| crystal | space group | functional | inversion energy by HSE06 without spin-orbit coupling (negative if inverted) [eV] |
|---|---|---|---|
| cubic K-Na-Bi compound KNa₂Bi | Fm3̄m | HSE06 without spin-orbit coupling | 0.54 |